Computed values

According to MACE-MPA-0+D3(BJ) (machine-learned potential), a sheet of Hf3PtS8 (space group P2/m) (2 layers) has a cleavage energy of 0.47 J/m².
According to HSE06, Sn4SiCGe4 (space group P1, no. 1) has a computed band gap of 0.41 eV.
At the PET-OMat-S (machine-learned potential) level, the (001) Rh2Pt5 surface (space group C2/m, no. 12) (12.2 Å thick layer) shows a surface energy of 2.09 J/m².
At the r²SCAN+D3(BJ) level, SbPTe3 (space group C2/m, no. 12) shows a lattice constant a of 14.58 Å, a lattice constant b of 4.080 Å, a lattice constant c of 10.31 Å, a density of 5.846 g/cm³, a mean distance to the nearest neighbour of 2.731 Å and a β of the conventional cell of 97.10 °.
At the HSE03 level, Sc4RhZnGa2 (space group R-3m, no. 166) shows a density of states within about 0.4 eV of the Fermi level of 0.413 states/eV per atom.
At the PBEsol+DMFT level, the (101) NaFeP surface (space group P4/nmm, no. 129) (13.1 Å thick layer) shows a largest lasting moment of a d shell in the paramagnet of 1.367 μB, a largest instantaneous moment of a d shell of 2.033 μB and a mass enhancement of the quasiparticles of 2.744.
At the PBEsol level, a neutral Li interstitial in HfVO4 (space group P2/c) (24-atom cell, from the pure elements) shows a formation energy of -0.35 eV.
According to HSE03, a nanosheet of HfSbTe4 (space group C2/m, no. 12) (1-layer-thick film) has a work function of 5.38 eV.
At the v2-sregTM level, CoNiAs (space group Pnma) shows a density of states within about 0.4 eV of the Fermi level of 0.625 states/eV per atom.
At the LDA level, the (110) TiVMoCo surface (space group P4mm, no. 99) (4.3 Å thick layer) shows a work function of 4.69 eV.
At the PET-OMat-S (machine-learned potential) level, neutral H in an interstitial position in MgTa3B8 (space group P6/mmm, no. 191) (vs. pure elements, 48 atoms/cell) shows a formation energy of 1.10 eV.
At the r2SCAN level, CaPt3Si (space group I4mm, no. 107) shows a density of states within about 0.4 eV of the Fermi level of 0.279 states/eV per atom.
According to HSE06, a (100) film of Ti2Pd2In (about 11 Å thick (on the ordered crystal's own axes)) (remark: doubtful: the cells may be in different spin or electronic states, so their differences needn't come from the stated change) has a work function of 3.77 eV.
At the r2SCAN level, Se substituting for Te (site 2 of 2) in La8Ge3AsTe4 (space group R-3m, no. 166) (sublattice concentration 1/8) shows a lattice constant a of 8.962 Å, a lattice constant c of 22.36 Å, a mean distance from the doped site to its 6 nearest neighbours of 3.230 Å and a change in volume per atom of -1.024 %.
According to r2SCAN, Ca2MgInO (space group P4/mmm, no. 123) has a density of 3.756 g/cm³, a mean distance to the nearest neighbour of 2.489 Å, a lattice constant a of 4.961 Å, a lattice constant c of 4.227 Å, a mean distance from Ca to its 2 nearest neighbours of 2.480 Å and a mean distance from Mg to its 2 nearest neighbours of 2.114 Å.
At the r²SCAN+SOC level, neutral antisite Sn on the C sublattice in Ti3SnC (space group Cmcm, no. 63) (vs. pure elements, 30 atoms/cell) shows a formation energy of 6.73 eV.
According to TASK, Ru substituting for vanadium in orthorhombic vanadium pentoxide (space group Pmmn, no. 59) (sublattice concentration 1/8) has a net spin moment of the cell of 1 μB and a largest spin moment on one atom of 0.539 μB.
According to HSE12s, a sheet of Hf2ZrTiSe8 (space group C2/m) (1 layer) has a computed smallest direct gap of 0.871 eV.
At the PBEsol level, the (110) MgScZr2 surface (space group Pmm2, no. 25) (7.7 Å thick layer) shows a work function of 3.89 eV.
According to r2SCAN, the (001) surface of Ti4O5 (space group I4/m) (6.2 Å film) has a work function of 1.90 eV.
According to r²SCAN-L, MnPt3O6 (space group Cmmm, no. 65) (remark: not the ground state) has a largest spin moment on one atom of 4.472 μB.
According to r2SCAN, ZrTi5C6 (space group C2/m, no. 12) has a volume of 10.7 Å³ per atom.
According to WC, RhPtAg (space group P4/nmm) (remark: doubtful: it includes the strain energy of another functional's geometry) has a formation energy of 0.00 eV per atom.
At the r2SCAN level, ScBiFe2O6 (space group R3, no. 146) shows a formation energy of -2.02 eV per atom.
According to r2SCAN, the (100) surface of NiPS (space group P21/c) (11.0 Å film) has a mean distance to the nearest neighbour of 2.164 Å, a distance between the film's outermost nuclei of 9.305 Å and a shortest distance between two atoms of 2.128 Å.
At the LDA level, the (100) surface of ZrMoN (space group P4/nmm) (4.8 Å film) shows a density of states within about 0.2 eV of the Fermi level of 1.030 states/eV per atom.
According to LDA, Ca2Ni3GaGe4 (space group P-4m2, no. 115) has a density of states within about 0.4 eV of the Fermi level of 0.462 states/eV per atom.
According to HSE03, a neutral Li vacancy (site 3 of 6) in Li14MnCuO9 (space group P3) (25-atom cell) has a net spin moment of the cell of 3 μB and a largest spin moment on one atom of 2.586 μB.
As measured, undoped Al2O3 (θ, C2/m) has a band gap of 7.4 eV. At the LDA level, Ge substituting for Al (6-fold site) in theta-alumina (sublattice concentration 1/12) shows a computed widest gap near the Fermi level of 2.514 eV and a computed gap between filled and empty levels of 0.076 eV.
At the mBEEF level, ordered Mg0.5Zn1.5Rh (space group P21/m, no. 11) (remark: doubtful: it includes the strain energy of another functional's geometry) shows a formation energy of -0.43 eV per atom.
According to r2SCAN, Ca2Cu3Ga (space group P63/mmc) has a lattice constant a of 5.355 Å, a lattice constant c of 8.540 Å, a density of 5.332 g/cm³, a mean distance to the nearest neighbour of 2.773 Å and a shortest distance between two atoms of 2.631 Å.
At the HSE12s level, the (11-20) AuCrTe2 surface (space group R-3m, no. 166) (5.9 Å thick layer) shows a computed band gap of 0.00 eV.